Within PET-OMat-S (machine-learned potential), LaAlWO6 (P312) is found to have a polycrystalline shear modulus in the Voigt-Reuss-Hill approximation of 54.62 GPa, a VRH Young's modulus of 144.9 GPa, an elastic stiffness c11 of 261.5 GPa, an elastic stiffness c12 of 114.7 GPa, an elastic stiffness c13 of 88.86 GPa and an elastic stiffness c33 of 177.0 GPa.